The reaction Ru(tmm)(CO)3 → RuC6H6O2* + CO* (Ru(tmm)(CO)3 = tricarbonyl(trimethylenemethane)ruthenium) at a full inhibitor layer of butanethiol (bound by BuSH → C4H9S* + ½ H2; 5.0 per nm²), less one molecule per cell, on molybdenum (110) surface with an ordered (2×1) oxygen adlayer in three-fold hollows at half-monolayer coverage (1.82 nm² periodic slab model) was studied in r2SCAN+rVV10 (remark: an unconfirmed saddle; the reference layer relaxed to a lower form), where its TS bond length of the reacting Ru–C pair equals 2.09 Å, its TS bond length of the reacting Ru–Mo pair equals 4.10 Å and its TS bond length of the reacting C–Mo pair equals 2.82 Å. The reaction Ru(chd)(CO)3 → Ru(chd)(CO)2* + CO* (Ru(chd)(CO)3 = tricarbonyl(1,3-cyclohexadiene)ruthenium) at a full inhibitor layer of ethanol (bound by EtOH → C2H5O* + ½ H2; 6.7 per nm²), less one molecule per cell, on TiN (100), bare (1.78 nm² periodic slab model) was studied in r2SCAN+rVV10 (remark: an unconfirmed saddle), where its TS bond length of the reacting Ru–C pair equals 2.77 Å and its TS bond length of the reacting C–Ti pair equals 2.39 Å. Within r2SCAN+rVV10, the reaction Ru(tmm)(CO)3 → Ru(tmm)(CO)2* + CO* (Ru(tmm)(CO)3 = tricarbonyl(trimethylenemethane)ruthenium) at a full inhibitor layer of 1,3-diisopropylimidazol-2-ylidene (bound by IiPr → IiPr*; 1.3 per nm²) on bare Cu(111) slab (1.48 nm² periodic slab model) (remark: the inhibitors move aside, over an unknown barrier) is found to have a TS bond length of the reacting Ru–C pair of 2.58 Å and a TS bond length of the reacting C–Cu pair of 1.88 Å. Within r2SCAN+rVV10, the reaction Ru(tmm)(CO)3 → Ru(tmm)(CO)2* + CO* (Ru(tmm)(CO)3 = tricarbonyl(trimethylenemethane)ruthenium) at a full inhibitor layer of 3-hexyne (bound by hexyne → C6H9* + ½ H2; 3.0 per nm²), less one molecule per cell, on bare Pt(111) (1.67 nm² cell) is found to have a TS bond length of the reacting Ru–C pair of 2.79 Å, a TS bond length of the reacting Ru–Pt pair of 2.90 Å and a TS bond length of the reacting C–Pt pair of 1.85 Å.